crystal; space group; system; theory; result
InAlP₂; P-4m2, no. 115; rhenium on the aluminum site; DFT-r2SCAN; "closest rhenium–phosphorus distance, charge state +2 2.30 Å; off-center displacement of Re (charge state +2) 0.01 Å; closest rhenium–phosphorus distance, charge state +1 2.31 Å; off-center displacement of Re (charge state +1) 0.01 Å; closest rhenium–phosphorus distance, charge state 0 2.31 Å; off-center displacement of Re (charge state 0) 0.00 Å"
GaAl₃P₄; P-43m, no. 215; rhenium on the aluminum site, an ordered alloy; DD-RSH-CAM; "closest rhenium–phosphorus distance, charge state +2 2.30 Å; off-center displacement of Re (charge state +2) 0.02 Å; closest rhenium–phosphorus distance, charge state +1 2.30 Å; off-center displacement of Re (charge state +1) 0.01 Å; closest rhenium–phosphorus distance, charge state 0 2.30 Å; off-center displacement of Re (charge state 0) 0.01 Å"
InAl₃P₄; P-43m, no. 215; rhenium on the aluminum site, an ordered alloy; DFT-r2SCAN; "closest rhenium–phosphorus distance, charge state -1 2.33 Å; off-center displacement of Re (charge state -1) 0.04 Å"